When Zr(NMe2)4 adsorbed on bare Ir(111) (coverage 0.98 per nm², intact) is calculated with r2SCAN+rVV10, the shortest bond from adsorbate Zr to surface Ir is 2.87 Å, the shortest bond from adsorbate N to surface Ir is 2.12 Å, the largest change in Zr-N bond length on adsorption is 0.323 Å and the largest change in C-N bond length on adsorption is 0.023 Å.